Computed values

| Crystal | Symmetry | System | Method | Remark | Result |
|---|---|---|---|---|---|
| InCu2Y2 | P4/mbm, No. 127 | - | HSE06 | - | density of states within about 0.2 eV of the Fermi level 0.631 states/eV per atom |
| Cu3Au-type InNi3 | - | +3% [001]/[110] shear strain | OFR2 | - | density of states within about 0.2 eV of the Fermi level 0.856 states/eV per atom; mean Fermi velocity 2.596 10⁵ m/s; spin polarisation near the Fermi level -58.31 %; largest spin moment on one atom 0.278 μB; energy relative to the unstrained cell 3.776 meV/atom; shear stress 3.239 GPa |
| WZrSe2Te2 | P-3m1, No. 164 | - | rev-vdW-DF2 | - | density of states within about 0.2 eV of the Fermi level 0.511 states/eV per atom; shear modulus (Hill average) 24.37 GPa; Young's modulus (Hill average) 60.19 GPa; elastic constant C11 89.68 GPa; elastic constant C12 25.33 GPa; elastic constant C13 20.17 GPa |
| CrIr5As | P4/mmm | - | WC | - | density of states within about 0.2 eV of the Fermi level 0.605 states/eV per atom; spin polarisation near the Fermi level 20.16 %; largest spin moment on one atom 1.121 μB |
| CdCuZn2O4 | P2/m | at 12 GPa | r2SCAN | - | density of states within about 0.2 eV of the Fermi level 0.417 states/eV per atom |
| alpha-Ti | P6_3/mmc, No. 194 | - | HSE06 | doubtful: the average over energy may be far from the value at the Fermi level itself, and can even change the other way | density of states within about 0.2 eV of the Fermi level 0.519 states/eV per atom |
| Li2CaZrAs4 | P4mm | - | optB88-vdW | - | density of states within about 0.2 eV of the Fermi level 0.344 states/eV per atom |
| Rh2NpGe2 | I4/mmm, No. 139 | +4.5% [001] uniaxial strain | LDA | - | density of states within about 0.2 eV of the Fermi level 2.011 states/eV per atom; spin polarisation near the Fermi level 76.33 %; largest spin moment on one atom 3.565 μB; energy relative to the unstrained cell 17.80 meV/atom; uniaxial stress, positive in tension 7.520 GPa |
| PtNiTi6 | Pm-3, No. 200 | - | HSE06 | - | density of states within about 0.2 eV of the Fermi level 0.783 states/eV per atom |
| Ga2Au2Pd3 | C2/m, No. 12 | -3% [001] uniaxial strain | AM05 | doubtful: the cells may differ in a second way, such as a distortion that only some of them made, so their differences needn't come from the stated change | density of states within about 0.2 eV of the Fermi level 0.350 states/eV per atom |
| W2NiCoP4 | P-3m1, No. 164 | under 3 GPa | PBEsol | - | density of states within about 0.2 eV of the Fermi level 0.313 states/eV per atom |
| In3CoAu3Pd2 | P-62m, No. 189 | under 5 GPa | PBEsol | - | density of states within about 0.2 eV of the Fermi level 0.428 states/eV per atom; spin polarisation near the Fermi level -26.15 %; largest spin moment on one atom 1.528 μB |